amorphous 2:1:2 indium-gallium-zinc oxide, In atom (bonded to 5 O; 2.96 Å from the defect) at interstitial H (charge +1; as a hydroxyl; nearest metals In at 2.6 Å, In at 2.7 Å, Ga at 2.7 Å, In at 2.8 Å and In at 3.0 Å) by HSE06 on r²SCAN geometries (remark: such values missed their lab check, which had only other elements; a learned potential made the glass) → quadrupole coupling C_Q of ¹¹⁵In -183 MHz